Computed values

Calculations on neutral Co_Mn (site 2 of 2) in Mn6IrCo [P-6m2, hexagonal] (supercell of 24 atoms) with r²SCAN yield an average displacement of first-nearest-neighbor atoms away from the defect site of -0.002 angstrom and a greatest distance moved by any host atom of 0.022 angstrom.
Calculations on a neutral Rh vacancy (site 1 of 2) in HfRh6Ga [P4/mmm] (32-atom cell) with r²SCAN yield an average displacement of first-nearest-neighbor atoms away from the defect site of -0.019 angstrom and a greatest distance moved by any host atom of 0.047 angstrom.
Calculations on neutral v_V in VCuAl [I4mm, tetragonal] (supercell of 27 atoms) with r²SCAN yield an average displacement of first-nearest-neighbor atoms away from the defect site of -0.011 angstrom and a greatest distance moved by any host atom of 0.163 angstrom.
With r²SCAN, we obtain for a neutral Pd vacancy (12-fold site) in Pd5SnSi [P4/mmm] (28-atom cell) an average displacement of first-nearest-neighbor atoms away from the defect site of -0.028 angstrom and a greatest distance moved by any host atom of 0.037 angstrom.
With r²SCAN, we obtain for neutral In_Ga in MgInGaO4 [Imma, orthorhombic] (supercell of 28 atoms) an average displacement of first-nearest-neighbor atoms away from the defect site of 0.145 angstrom and a greatest distance moved by any host atom of 0.154 angstrom.
Calculations on neutral Cr_Ti in AgCrTiS4 [P2/m, monoclinic] (supercell of 28 atoms) with r²SCAN yield an average displacement of first-nearest-neighbor atoms away from the defect site of -0.026 angstrom and a greatest distance moved by any host atom of 0.069 angstrom.
With r²SCAN, we obtain for neutral V_Pt in Rb2PtH4 [P4_2/mnm, tetragonal] (supercell of 56 atoms) (remark: doubtful: the result may have an error that comes from the set-up or the analysis) an average displacement of first-nearest-neighbor atoms away from the defect site of -0.524 angstrom.
With r²SCAN, we obtain for neutral V_La (next to 10 La and 2 Mg) in MgLa7 [Fm-3m, cubic] (supercell of 32 atoms) an average displacement of first-nearest-neighbor atoms away from the defect site of -0.069 angstrom and a greatest distance moved by any host atom of 0.106 angstrom.
With r²SCAN, we obtain for neutral V_Rh in TaRhNi2 [Amm2, orthorhombic] (supercell of 32 atoms) an average displacement of first-nearest-neighbor atoms away from the defect site of -0.043 angstrom and a greatest distance moved by any host atom of 0.116 angstrom.
With r²SCAN, we obtain for neutral V_Ba in BaAuIn2Si [I4mm, tetragonal] (supercell of 25 atoms) an average displacement of first-nearest-neighbor atoms away from the defect site of -0.037 angstrom and a greatest distance moved by any host atom of 0.107 angstrom.
Calculations on a neutral Co vacancy in TiCrCo2 [P4/mmm] (32-atom cell) with r²SCAN (remark: doubtful) yield an average displacement of first-nearest-neighbor atoms away from the defect site of -0.076 angstrom and a greatest distance moved by any host atom of 0.101 angstrom.
Calculations on neutral S_Se (site 3 of 4) in Zn3SSe2 [Cm, monoclinic] (supercell of 36 atoms) with HSE yield an average displacement of first-nearest-neighbor atoms away from the defect site of -0.084 angstrom and a greatest distance moved by any host atom of 0.096 angstrom.
Calculations on a neutral Ga vacancy in In2GaBSb4 [Pmm2] (32-atom cell) with r²SCAN yield an average displacement of first-nearest-neighbor atoms away from the defect site of -0.290 angstrom and a greatest distance moved by any host atom of 0.427 angstrom.
Calculations on neutral V_Ge (site 3 of 4) in Ge4Bi3InTe10 [Pm, monoclinic] (supercell of 36 atoms) with r2SCAN+rVV10 yield an average displacement of first-nearest-neighbor atoms away from the defect site of -0.056 angstrom and a greatest distance moved by any host atom of 0.268 angstrom.
With r²SCAN, we obtain for neutral V_Ga (site 3 of 4) in ordered Ga0.8Al0.2P0.4As0.6 [P1, triclinic] (supercell of 30 atoms) an average displacement of first-nearest-neighbor atoms away from the defect site of -0.122 angstrom and a greatest distance moved by any host atom of 0.205 angstrom.
With r²SCAN, we obtain for neutral V_F in RuGaF6 [R-3, rhombohedral] (supercell of 32 atoms) an average displacement of first-nearest-neighbor atoms away from the defect site of 0.055 angstrom and a greatest distance moved by any host atom of 0.293 angstrom.